DFT results

ordered In<sub>0.8</sub>Al<sub>0.2</sub>N(010) surface (Cm), 5.1 Å film by r2SCAN+D3(BJ) -> surface energy 1.87 J m-2
ZrFe<sub>3</sub>B<sub>2</sub> (zirconium iron boride) (P6/mmm) by MACE-MPA-0 (machine-learned potential) -> B<sub>0</sub> 236 GPa
HgInPSe (R3m) by PET-OMat-S (machine-learned potential) (remark: without LO-TO splitting) -> highest optical phonon frequency at Γ 285 cm-1
Sn<sub>6</sub>SiO<sub>8</sub> (I-4m2), W-on-Sn substitution, 1 in 12 by HSE06 (remark: doubtful: the moment doesn't fit the electron count, so bands are partly filled on this k-mesh) -> calculated largest energy gap near the Fermi level 0.405 eV, calculated HOMO-LUMO energy gap ΔE<sub>HL</sub> 0.000 eV, net spin magnetic moment per cell 3.5 μ_B, largest local spin magnetic moment μ<sub>spin</sub> 2.091 μ_B
Sc<sub>2</sub>Bi<sub>2</sub>Sb<sub>2</sub>Te<sub>9</sub>, 2D sheet by PBEsol -> EA 4.28 eV
HfZr<sub>2</sub>SiC<sub>4</sub>(11-20) surface (P3m1), 8.6 Å film by HSE06 -> average nearest-neighbor distance 2.025 angstrom, film thickness (nucleus to nucleus) 7.186 angstrom, separation of the closest pair of atoms 1.792 angstrom
Zr-Ti-Ga compound Zr<sub>2</sub>TiGa<sub>2</sub> (P4/mbm), (101) surface plane, 11.6 Å film by r2SCAN -> electronic density of states near the Fermi level (within about 0.2 eV) 0.627 states/eV per atom, spin polarisation near the Fermi level 0.11 %, largest local spin magnetic moment μ<sub>spin</sub> 1.347 μ_B
HfGa2-type TiAl<sub>2</sub>, Ag-on-Ti substitution, 1 in 8 by r2SCAN+SOC -> electronic density of states near the Fermi level (within about 0.4 eV) 0.418 states/eV per atom